First-principles data

crystal; system; method; remark; result
Sn-doped anatase TiO₂ (3 Sn replacing Ti per 8 f.u.); one special quasirandom structure, stress-free, space group P2, axes of the ideal anatase cell ordered a ≤ b; PBEsol on r2SCAN+rVV10 geometries; not checked against measurements; "mean Born effective charge Z*_aa of Sn 4.78 e; mean Sn BEC along b 4.78 e; mean cc component of the Born effective charge tensor of Sn 4.44 e; mean Born effective charge Z*_aa of Ti 5.76 e; mean Ti BEC along b 5.76 e; mean cc component of the Born effective charge tensor of Ti 5.20 e"
a (001) superlattice of rutile TiO2 and SnO2; 1 and 3 cation planes in turn, stress-free, space group Cmmm, the ideal rutile cell's axes a ≤ b; PBEsol on r2SCAN+rVV10 geometries; not checked against measurements; "mean Born effective charge Z*_aa of Sn 4.34 e; mean Sn BEC along b 4.34 e; mean cc component of the Born effective charge tensor of Sn 4.81 e; mean Born effective charge Z*_aa of Ti 5.63 e; mean Ti BEC along b 5.63 e; mean cc component of the Born effective charge tensor of Ti 6.49 e"
Sn-doped SrTiO₃ perovskite (4 Sn replacing Ti per 8 f.u.); single quasirandom supercell relaxed to zero stress, Cc, pseudocubic axes ordered a ≤ b ≤ c; PBEsol on r2SCAN+rVV10 geometries; not checked against measurements; "mean Born effective charge Z*_aa of Sn 4.62 e; mean Sn BEC along b 4.67 e; mean cc component of the Born effective charge tensor of Sn 4.67 e; mean Born effective charge Z*_aa of O -2.66 e; mean O BEC along b -2.65 e; mean cc component of the Born effective charge tensor of O -2.65 e"
perovskite CaTiO3 with 4 Sn for Ti in 8 formula units; one quasi-random cell, stress-free, space group P1, pseudocubic axes a ≤ b ≤ c; PBEsol on r2SCAN+rVV10 geometries; not checked against measurements; "mean Born effective charge Z*_aa of Sn 4.51 e; mean Sn BEC along b 4.60 e; mean cc component of the Born effective charge tensor of Sn 4.62 e; mean Born effective charge Z*_aa of O -2.57 e; mean O BEC along b -2.56 e; mean cc component of the Born effective charge tensor of O -2.56 e"